Calculated properties

Crystal	Space group	System	Theory	Remark	Result
initially bare ZrN(100), after replacing 7.2 N per nm² by O	-	reaction N(surface) + H2O(g) + 1/2 H2(g) → O(surface) + NH3(g), 0.84 nm² cell	r2SCAN+rVV10	not checked against measurements	integral reaction energy at this coverage, averaged from zero coverage -0.14 eV; avg. reaction energy, initial coverage 4.8 nm⁻², final coverage as stated 0.16 eV
single tantalum adatom on a bare NiAl(110) surface	-	-	r2SCAN+rVV10	this method missed its lab check on metal adatoms	E_ads (vs. isolated atom, negative = bound) -5.300 eV
gaseous Si(O)Me2	-	name: dimethyloxosilicon	binary-encounter-Bethe (BEB) theory on G0W0 levels//ωB97X-D3(BJ)	not checked against measurements	total electron impact ionisation cross-section at 12 eV 0.273 Å²; total electron impact ionisation cross-section at 15 eV 1.19 Å²; total electron impact ionisation cross-section at 20 eV 3.72 Å²; total electron impact ionisation cross-section at 30 eV 7.34 Å²; total electron impact ionisation cross-section at 50 eV 10.3 Å²; total electron impact ionisation cross-section at 70 eV 11.0 Å²
TiSi	Pnma	free-standing 1.95 nm thick (100) film, 24 atomic layers, both faces Ti-terminated and cut 0.86 Å above the next Si layer, 300 K, current along [010]	RPBE on rescaled r2SCAN geometries	not checked against measurements; very sensitive to the Fermi level	conductance per unit width in the ballistic limit 4.92 G₀/nm; G_ballistic/A 0.193 ×10¹⁵ S/m²; ballistic G/A as a fraction of the bulk value 0.765; ratio of electrical conductivity to that of the bulk for a common constant relaxation time 0.431
theta-Al2O3	-	vacancy–N defect pair (Va_Al–N_O), charge 0, spin 1, on the Al site with 4 O at a mean 1.77 Å and the O site with 3 Al at a mean 1.83 Å, about Cs symmetry, nucleus: Al with 6 O at 1.89 to 1.98 Å, part of the defect, 3.75 Å from the atom with the most spin	DFT-HSE06	the isotropic part lacks core polarization	isotropic hyperfine parameter a for ²⁷Al -0.07 MHz; b(²⁷Al) = (A∥ − A_iso)/2 0.36 MHz
α-cristobalite SiO2(101) with 4.9 single silanols per nm²	-	band of the O-H stretch of OH bonded to Hf and Si (one mode per cell) at the reacting site after the step O-HfBr3* + H2O → O-HfBr2(OH)* + HBr (earlier: HfBr4 binds at O-H and loses Br as HBr), 1.6 nm² cell	DFT-PBEsol	not checked against measurements; the product may have lower forms; rough, from few k-points	IIR per cell (in-plane, x + y) 160 km/mol
AlAs(110) slab, otherwise clean	-	reaction Cl* + H* → HCl(g) (recombinative desorption) at two top atoms that face each other across a trough (Al-Cl and As-H), slab area 1.36 nm² per cell	RPBE//r2SCAN+rVV10	r2SCAN+rVV10 missed its lab check on barriers; no saddle was found	barrier height ΔE‡ 0.96 eV
monoclinic O2Zr	-	Pb-on-Zr substitution, charge -1, spin 1/2, about C1 symmetry, nucleus: Zr with 7 O at 2.00 to 2.28 Å, 3.95 Å from the atom with the most spin	r2SCAN on HSE06 geometries	this charge is never the stable one	quadrupole interaction constant eQV_zz/h for zirconium-91 -27.4 MHz; local spin population from Voronoi analysis 0.010 electrons
bare InP(110) surface	-	O atom (bonded to H and C, and to In of the surface) of intact adsorbed iPrOH, at a coverage of 0.68/nm²	PBEsol ΔSCF on r2SCAN+rVV10 geometries	its lab check passed, but had no case like this	O 1s core ionization energy (relative to the vacuum level of the surface with no adsorbate, calibrated using one experimental peak) 537.81 eV
freestanding (001)-oriented monoclinic HfO2 (P21/c) thin film with a thickness of 6 cation layers	-	dopants in the second cation layer: 2 Dy for Hf and 1 O vacancy in a bare 2×1 cell of 53 Å²	r2SCAN+rVV10	not checked against measurements; includes a lasting rearrangement of the host	average change in bond vectors upon doping, cation layer 1 counted from the surface near the dopants 0.87 Å; average change in bond vectors upon doping, cation layer 2 counted from the surface near the dopants 0.70 Å; average change in bond vectors upon doping, cation layer 3 counted from the surface near the dopants 0.21 Å; average change in bond vectors upon doping, cation layer 4 counted from the surface near the dopants 0.09 Å; average change in bond vectors upon doping, cation layer 5 counted from the surface near the dopants 0.05 Å; average change in bond vectors upon doping, cation layer 6 counted from the surface near the dopants 0.03 Å
the gas-phase ion-pair formation e⁻ + PtMe2(PMe3) → PtMe(PMe3)⁺ + CH3⁻ + e⁻	-	-	B2GP-PLYP-D3(BJ)//ωB97X-D3(BJ)	not checked against measurements	thermochemical reaction threshold ΔE(0 K) 8.37 eV
one F atom on free-standing monolayer h-BN with a 21.8° tilt grain boundary of pentagons and heptagons containing B–B bonds	-	at the top of the barrier to passing through, sides of the relaxed defect inequivalent, one called upper	r2SCAN+rVV10	bonds of the sheet break open	total spin magnetic moment 1 μB
hydrogenated amorphous carbon (a-C:H) with 36% H (modelled as C96H54)	-	reaction C=C + HCl → C(Cl)-CH of one molecule with one C=C bond, at one 1.32 Å bond picked as typical, with the attacked C bonded to 3 C, and the double bond's other C to 3 C at angles of 116° and 126° to the bond	r2SCAN+rVV10	not checked against measurements; the glass is a bond-switching model	ΔE(free molecule + empty glass → pre-reaction complex) -0.47 eV
interstitial C near the interface of nitrided SiO2 on the polar faces of 4H-SiC	-	0.6 Å into the amorphous SiO2 from interface 2, the C face, (000-1), of 4H-SiC against nitrided SiO2, bonded to 1 C + 3 Si at charge +2, bonded to 1 C + 2 Si at charge -4	DFT-HSE06	one site in one model; one charge is only metastable; includes a wider rearrangement of the stack; its rebonding leaves an atom further out short of a bond; the defect moves or rebonds away from this site; this method missed its lab check	Fermi level above the 4H-SiC VBM at which charge states -1 and -2 have equal formation energy 3.87 eV; -1/-2 transition level below the CBM of 4H-SiC -0.73 eV; thermodynamic transition level ε(-1/-2) relative to the valence band maximum of amorphous SiO2 6.14 eV; E_CBM(a-SiO2) − ε(-1/-2) 1.33 eV
breakdown of surface-bound SiHN(CH3)2 to adsorbed N(CH3)2 and SiH fragments on (010)-oriented ScSi (Sc/Si surface termination, unit cell edges c < a < b)	-	-	rev-vdW-DF2	this method missed its lab check	activation energy (Ea) relative to the adsorbed reactant state 0.34 eV
hexagonal CMo	P-6m2	Ti impurity, Δμi ≤ 0 and vacancy E_f ≥ 0 as the only bounds on the rich limits, no limits from other compounds	PBEsol on r2SCAN geometries	the same calculation in r2SCAN missed its lab check	Mo-rich equilibrium activation enthalpy of diffusion via V_Mo, with its most stable site as the zero of energy 9.14 eV; Q (V_Mo mechanism, equilibrium, C-rich, from the most stable site) 8.69 eV
clean (111) surface of aluminum	-	surface Al atom (bonded to 8 Al, and to C of the adsorbate; 0.1 Å above the adsorbate-free surface's top heavy atom; one of 2 alike) beside reacted W(CO)6 (split into C6O5W (on Al) and O (on Al)), at a coverage of 0.91/nm²	r2SCAN+rVV10	other products may be lower	minimum Al–Al bond length 2.75 Å; Al-Al bond length (max) 2.95 Å; r(Al_surf–C_ads) 1.93 Å
aqueous conversion of [Sn(C2H8N2)(OH)]⁺ (trigonal pyramidal, singlet, ligand bound by 2 amine N) to [Sn(C2H8N2)(OH)(H2O)]⁺ (seesaw, singlet, ligand bound by 2 amine N)	-	balanced by liquid water; ligand, in any protonation state: ethylenediamine	ωB97M-V/SMD//B3LYP-D4 with 12 explicit outer waters and a learned potential's vibrations	not checked against measurements; unsure by about 10 kJ/mol	ΔG⦵ at 25 °C 15.0 kJ/mol
reaction Ru(CH2CHCHCH2)(PhEt)* → Ru(PhEt)* + CH2CHCHCH2* on Ru(0001) precovered with 7.5 O per nm²	-	1.59 nm² cell, PhEt: ethylbenzene	harmonic transition-state theory on RPBE//rev-vdW-DF2	an adsorbate's ring lies on the surface, and has nearly left its metal; an adsorbed state may be short-lived; the barrier may be far too high, as the path may not begin at the reactant's lowest pose; DFT didn't follow the whole path; the saddle is mainly another motion than the bond's breaking; may be too fast, as any rise to the separated fragments isn't counted; the reactant is unbound in this method, so this means little	log10(kf/s⁻¹) at 200 °C -5.4; log10(kf/s⁻¹) at 300 °C -1.8; log10(kf/s⁻¹) at 400 °C 0.8
MgO	Fm-3m	B on Mg's site next to Ti on Mg's site, charge -1, Cs symmetry, local vibrational mode: the only one, mainly a stretch of O-B	HSE06 at r2SCAN's lattice	its lab check passed, but had no case like this	harmonic frequency 1137 cm⁻¹
reaction CuCl* → Cu* + Cl* on Al-terminated θ-CuAl2(001) precovered with 19.2 H per nm²	-	cell cross-section 1.46 nm^2	RPBE//rev-vdW-DF2	the barrier may be too high, as the path starts above the reactants' lowest state; the saddle has no imaginary mode on a rigid slab; the surface itself rearranges; the layer rearranges into a higher form than its reference, and a lower one may exist; the saddle is mainly another motion than the bond's breaking	activation energy (Ea) relative to the adsorbed reactant state 0.83 eV; transition-state energy referenced to the vapor-phase reactant -1.96 eV
gaseous MgCp(NHMe)	-	name: (cyclopentadienyl)(methylamido)magnesium	CCSD(T)//ωB97X-D3(BJ)	not checked against measurements	vertical ionization potential 7.67 eV; adiabatic ionization energy 7.40 eV
SiH3CH3(ads) → CH3(ads) + SiH3(ads) on Si-terminated WSi2(112) (tetragonal phase) precovered with 14.5×10¹⁴ Si atoms/cm²	-	cell cross-section 1.24 nm^2	r2SCAN+rVV10//rev-vdW-DF2	not checked against measurements; the surface itself rearranges; the layer rearranges into a lower form than its reference; an adsorbed state may be short-lived; the search may have missed a lower arrangement of the layer	reaction energy relative to isolated adsorbed species, without coadsorbate interactions -1.52 eV
SiI2N(C(CH3)(NCH(CH3)2))(CH(CH3)2)(ad) on the (110) face of CoSi2 ending in a mixed Co–Si layer	-	-	rev-vdW-DF2	-	shortest adsorbate-to-substrate N–Si bond distance 1.95 Å; shortest adsorbate-to-substrate Si–Co bond distance 2.17 Å; d_min(Si_ads-Si_surf) 2.85 Å; shortest adsorbate-to-substrate I–Co bond distance 2.63 Å; length of the longest C-C bond within the adsorbed species 1.53 Å; length of the longest C-N bond within the adsorbed species 1.50 Å